Computed values

Task: estimate the HSE06@PBE result for a (11-20)-oriented MgCd2O3 surface (space group P3m1) (6.9 Å thick).
Answer: IP 6.86 eV